Compound & Symmetry & lab value & Method & Remark & Result \\
\hline
LuOI & P4/nmm & - & r2SCAN+rVV10 & - & calculated minimum direct band gap 4.01 eV \\
mercury(II) metavanadate & #12 & - & HSE06 & - & calculated minimum direct band gap 3.30 eV \\
aluminum oxide hydroxide & #31 & - & HSE06 & - & calculated minimum direct band gap 7.90 eV \\
La3Ag3Bi4 & I-43d & - & HSE06 & - & calculated minimum direct band gap 0.92 eV \\
Cs1 Hg1 La1 Te3 & #63 & - & HSE06 & - & calculated minimum direct band gap 1.83 eV \\
BaPt4Se6 & C2/m & - & HSE06 & - & calculated minimum direct band gap 1.47 eV \\
Rb1 Se2 Tb1 & #166 & - & HSE06 & 4f levels left out & calculated minimum direct band gap 3.47 eV \\
As1 Cs2 Na1 O4 & #11 & - & HSE06 & - & calculated minimum direct band gap 5.63 eV \\
dicesium telluride & #194 & Cs2Te (Pnma): band gap 3.3 eV & HSE06 & - & calculated minimum direct band gap 2.57 eV \\
Au1 O2 Y1 & #166 & - & r2SCANh & - & calculated minimum direct band gap 3.62 eV; density ρ 8.04 g cm⁻³; ΔE vs. competing phases 49 meV atom⁻¹ \\
Ag1 Al1 P4 Si2 & #121 & - & r2SCAN+rVV10 & - & calculated minimum direct band gap 0.98 eV \\
Cr2 Mn1 O8 W1 & #44 & - & r2SCAN+U & - & calculated minimum direct band gap 0.68 eV \\
F5 Hf1 Tl1 & #63 & - & HSE06 & - & calculated minimum direct band gap 5.09 eV \\
manganese antimony telluride & #166 & - & HSE06 & - & calculated minimum direct band gap 0.76 eV \\
HP-bismuth trioxide & #159 & Bi2O3 (β, tetragonal, P-421c): band gap 2.58 eV & HSE06 & - & calculated minimum direct band gap 2.63 eV \\
Cu1 Lu3 S7 Si1 & #173 & - & r2SCANh & - & calculated minimum direct band gap 2.25 eV; density ρ 5.11 g cm⁻³; ΔE vs. competing phases 124 meV atom⁻¹ \\